According to DFT (r2SCAN), Au diffusion along the Σ5 (310)[001] symmetric tilt grain boundary in fcc Rh (remark: this method missed its lab check) has a segregation energy from its most stable site in bulk Rh (negative if bound) of -0.64 eV. At the ωB97M-V//ωB97X-D3(BJ) level, the gas-phase dissociation Co(CO)2(NO)(py)⁻ (in loosely held pieces) → Co(CO)2(py)⁻ + NO (py: pyridine) (remark: not checked against measurements; spin-contaminated; a ground state's spin is unsure) shows a dissociation energy at 0 K of 2.00 eV.